Calculated properties

* C2HgN2Se2 [C2/m], on the lattice of C2HgN2S2: DD-PBE0 calculated direct gap Eg,dir 3.707 eV
* C26H26S2 [P-1], at 1 GPa: DD-r2SCANH calculated energy gap 3.90 eV